First-principles data

With DFT-PBE, we obtain for Ga₆As₃PSb₂ (P1) (remark: doubtful: it includes the strain energy of another functional's geometry) a Ga₃As₂Sb–Ga₃P₂Sb mixing energy (Imm2 endmembers as reference) of 1.554 meV/atom.